## La₇InAl₇ZrO₂₄ [No. 8]
r2SCANh results
maximum local magnetic moment: 0.35 μ_B
magnetization: 0.00 T
energy change from FM to the most stable non-FM ordering: -1 meV per magnetic atom

## Hf3N2 [Immm], (001) surface
the study of adsorption in HSE06 (starting from r2SCAN's structures) results
E_ads(O) from HSE06: -2.72 eV

## CuSn₁₂Si₁₆P₃ [No. 1]
HSE results
calculated VBM–CBM gap: 0.30 eV

## LaCuO₃ [No. 62]
r2SCAN+U results
mass density: 7.20 g/cm^3

## Sr₅Bi₃ [No. 193], (112̄1) slab
GGA-PBEsol results
specific surface energy: 0.60 J m-2

## Pb₃GeTe₄ [No. 123]
r2SCAN+rVV10 results
mass density: 7.69 g/cm^3
energy above the lowest-energy combination of other phases: 55 meV per atom
energy of cohesion: 3.23 eV per atom

## CaAg₄Al [No. 65]
r²SCAN results
B_0: 78 GPa

## Pr(CN2)F [Cmcm]
r2SCAN+rVV10 results
enthalpy of formation: -1.89 eV per atom

## Cu₂CdIn₂Se₅ [No. 8]
r2SCAN+rVV10 results
mass density: 5.73 g/cm^3
energy above the lowest-energy combination of other phases: 11 meV per atom
energy of cohesion: 3.39 eV per atom

## Tl₂Cu₂ZrTe₄ [No. 12], (1 0 1) slab
r2SCAN+rVV10 results
specific surface energy: 0.36 J m-2

## HfTi₂O₆ [No. 14], non-spin-polarized
r²SCAN results
enthalpy of formation: -3.46 eV per atom

## Sc₄Sb₃Te [No. 65]
r2SCAN+rVV10 results
calculated VBM–CBM gap: 0.00 eV